KTlO [C2/m] was studied in DFT-PBE, where its magnetic moment equals 0.00 μB/atom.